Computed values

MnPd (space group P4/mmm)
functional: r²SCAN+rVV10
density of states within about 0.4 eV of the Fermi level: 0.323 states/eV per atom
largest spin moment on one atom: 4.218 μB
orbital moment of the most magnetic element: 0.005 μB
expt.: MnPd (CuAuI type, P4/mmm): ordered moment = 4.4 μB (for Mn, 298 K, neutron diffraction)